Computed values

HSE06 gives CuZnP (space group No. 189) an average volume per atom of 14 Å^3/atom.
r²SCAN gives K2GeBr4 (space group No. 12) ((001)-plane biaxial strain: +0.5%) an E_strain of 0.144 meV per atom and a direction-averaged in-plane stress σip (positive for tension) of 0.145 GPa.
PBEsol predicts that Ga3AlP2As2 (space group Fmm2) has a formation enthalpy of -0.4 eV atom⁻¹.
r2SCAN+D4 predicts that BSiPN4 (space group R3) (+4.5% biaxial strain in the (10-10) plane, other dimensions held) has an E_strain of 73.74 meV per atom and a direction-averaged in-plane stress σip (positive for tension) of 20.61 GPa.
LAK gives AlCuPdIr (space group No. 216) (remark: doubtful: it includes the strain energy of another functional's geometry) a formation enthalpy of -0.5 eV atom⁻¹.
PBEsol gives SnInCu (space group No. 186) (lattice parameters set to AuInSn values) a resistivity ρ at 300 K of 23 μΩ-cm.
r²SCAN gives In5SnSb3Te (space group P1) (-2.4% uniaxial strain along [010]) a lowest ω_opt(Γ) (< 0 if imaginary) of 46.65 cm⁻¹.
mBEEF gives iron tetranitride (space group No. 2) a density of states N(E) averaged over approximately EF ± 0.2 eV of 0.080 states/eV per atom and a max. atomic spin moment ms of 0.000 μB.
MACE-MPA-0+D3(BJ) (machine-learned potential) gives HgCa2O2Cl2 (space group No. 12) a GH of 15.70 GPa, a Hill Young's modulus EH of 42.52 GPa, a polycrystalline Poisson's ratio ν (Hill average) of 0.354, a polycrystalline P-wave velocity of 3.982 km s⁻¹, a vt (polycrystal) of 1.891 km s⁻¹ and an elastic-constant Debye temperature TD of 230.6 K.
r²SCAN gives Li2MgZnH6 (space group R3) a lowest ω_opt(Γ) (< 0 if imaginary) of 148.1 cm⁻¹, a ⟨ε∞⟩ of 4.349, a direction-averaged n(0) of 2.085 and a refractive index difference ne − no of 0.030.
PBEsol gives Ca2SiO4 (space group Fddd) an elastic-constant Debye temperature TD of 542.1 K.
PBEsol predicts that Ca10MgCd (space group I4/mmm) has a density of states N(E) averaged over approximately EF ± 0.4 eV of 1.058 states/eV per atom.
LDA gives MgCdTe2 (space group P-4m2) (+2.4% biaxial strain in the (001) plane) a computed direct band gap of 1.107 eV.
MACE-MPA-0 (machine-learned potential) predicts that SnCo4Zr (space group No. 216) has an average volume per atom of 14 Å^3/atom.
PBEsol predicts that ZrY2MgN4 (space group No. 121) has a static dielectric constant κ of 12.
r²SCAN predicts that zirconium orthogermanate (space group No. 109) has a computed band gap of 2.7 eV.